First-principles data

Task: estimate the PBE result for the (010) marcasite-type CrSb2 surface (10.3 Å thick layer) (remark: not the ground state).
Answer: surface energy 0.8 J/m2

Task: estimate the HSE03 result for the (010) Ga3InAl2Sb6 surface in Cm (19.7 Å thick layer).
Answer: computed smallest direct gap 0.957 eV

Task: estimate the r2SCAN+rVV10 result for the (10-10) Ge3C surface in P6_3mc (6.2 Å thick layer) (remark: doubtful: it includes the strain energy of another functional's geometry).
Answer: surface energy 1.0 J/m2

Task: estimate the LDA result for Bi3YCl12 in Im-3m.
Answer: volume 37 Å³/atom

Q: What does PBEsol give for the (010) MgSnO2 surface in P2_1/m (3.5 Å thick layer)?
A: The surface energy is 0.8 J/m2.

Task: estimate the PBEsol result for the (11-20) Ag2BaS2 surface in P-3m1 (8.6 Å thick layer).
Answer: mean distance to the nearest neighbour 2.612 Å, distance between the film's outermost nuclei 6.560 Å and shortest distance between two atoms 2.446 Å

Q: What does PBE give for the (100) theta-Al2O3 surface in C2/m (17.4 Å thick layer)?
A: The mean distance to the nearest neighbour is 1.798 Å, the distance between the film's outermost nuclei is 15.48 Å and the shortest distance between two atoms is 1.758 Å.

Task: estimate the WC result for the (0001) Cu3InO2 surface in R-3m (13.0 Å thick layer).
Answer: computed smallest direct gap 0.339 eV

Q: What does r2SCAN give for Al2Cl3F3 in Fmmm?
A: The volume is 17 Å³/atom.

Q: What does r2SCAN+rVV10 give for SnGe3S2Se2 in Pm (remark: doubtful: the k-points may have missed a band edge, or a crossing of bands)?
A: The computed widest gap near the Fermi level is 1.271 eV and the computed gap between filled and empty levels is 1.271 eV.

Q: What does PBE give for the (11-20) Si2CGe surface in P3m1 (5.2 Å thick layer)?
A: The work function is 4.6 eV.

Q: What does rev-vdW-DF2 give for substitutional iron on the tungsten site in 2H-WSe2 (+4.5% equibiaxial strain parallel to (0001), Fe doping level 25%) (remark: doubtful: the moment doesn't fit the electron count, so bands are partly filled on this k-mesh)?
A: The net spin moment of the cell is 1.531 μB and the largest spin moment on one atom is 1.650 μB.

Task: estimate the HSE06 result for the (110) NaCl-type SrS surface (12.8 Å thick layer).
Answer: computed smallest direct gap 3.022 eV
Experiment gives bulk SrS (NaCl type, Fm-3m) a smallest direct gap of 4.83 eV (single crystal, 2 K, direct gap at X point).

Q: What does WC give for substitutional indium on the tin site in γ-SnF2 in P4_12_12 (25% In-doped)?
A: The net spin moment of the cell is 1 μB and the largest spin moment on one atom is 0.292 μB.

Q: What does PBEsol give for a sheet of MoNb3O8?
A: The mean distance to the nearest neighbour is 2.043 Å, the height between the outermost atoms is 2.370 Å, the lattice constant a is 5.826 Å, the mean distance from Mo to its 6 nearest neighbours is 2.042 Å and the mean distance from Nb to its 6 nearest neighbours is 2.057 Å.

Task: estimate the BLYP result for NbHf5C6 in C2/m.
Answer: density of states within about 0.4 eV of the Fermi level 0.188 states/eV per atom

Task: estimate the PBEsol result for IrTiO4 in Cmmm.
Answer: density of states within about 0.2 eV of the Fermi level 0.368 states/eV per atom

Q: What does PBE give for the (11-20) AgHF2 surface in R-3m (9.3 Å thick layer)?
A: The electron affinity is 4.0 eV.

Q: What does PBE give for a neutral Be-on-Si antisite in Be2YNbSi2 in P-3m1 (24-atom cell)?
A: The density of states within about 0.4 eV of the Fermi level is 0.292 states/eV per atom.

Task: estimate the PBE+D3(BJ) result for a neutral germanium vacancy defect (next to 1 Cd and 3 Ge) in SnCdGe2Te2 in R3m (24 atoms/cell).
Answer: mean outward shift of the defect site's first shell of neighbours -0.466 Å and largest shift of a host atom 0.649 Å

Q: What does r2SCAN give for a neutral germanium vacancy defect in γ-Mg2GeO4 (28 atoms/cell) (remark: doubtful: the cell, or its vacuum, may be too small for this result)?
A: The mean outward shift of the defect site's first shell of neighbours is 0.303 Å and the largest shift of a host atom is 0.314 Å.

Task: estimate the r2SCAN result for the (010) Pb3Se2Te surface in P2_1/m (4.4 Å thick layer).
Answer: ionization energy 4.9 eV

Task: estimate the AM05 result for substitutional antimony on the tantalum site (site 4 of 4) in Ta8N5 in P4/mmm (6.25% Sb-doped).
Answer: density of states within about 0.4 eV of the Fermi level 0.479 states/eV per atom

Q: What does LDA give for the (010) Ge3SSeTe surface in Cm (7.9 Å thick layer) (remark: doubtful: it includes the strain energy of another functional's geometry)?
A: The surface energy is 0.4 J/m2.

Task: estimate the LDA result for the (110) WAs surface in I4_1md (5.9 Å thick layer).
Answer: computed band gap 0.0 eV

Task: estimate the PBEsol result for the (010) surface of NbMn in Cmmm (8.9 Å film).
Answer: work function 4.5 eV

Q: What does MACE-MPA-0 (machine-learned potential) give for substitutional phosphorus on the sulfur site in AuTa5S in F-43m (sublattice concentration 1/4)?
A: The substitution energy is 0.2 eV.

Q: What does PBEsol give for substitutional bismuth on the germanium site (site 3 of 3) in ordered Ge0.75Si0.25 in C2/m (8.33% Bi-doped)?
A: The lattice constant a is 13.39 Å, the lattice constant b is 4.044 Å, the lattice constant c is 6.991 Å, the mean distance from the doped site to its 4 nearest neighbours is 2.705 Å and the change in volume per atom is 5.040 %.

Q: What does PBEsol give for InGa2Al3As4P2 in P1?
A: The volume is 23 Å³/atom.

Task: estimate the PBE result for Pt3Fe3Sb2As in P-6 (remark: doubtful: the cell and its end members may not have kept one structure).
Answer: energy of mixing from FePtAs and FePtSb in the P-62m structure 2.177 meV/atom

Task: estimate the PET-MAD-S 1.6 (machine-learned potential) result for KRbZrF6 in P-3m1.
Answer: formation energy -3.7 eV/atom

Q: What does PBE+D3(BJ) give for a sheet of GaTeCl in Pnnm (1 layer)?
A: The hole mass (harmonic mean over directions) is 0.324 m_e.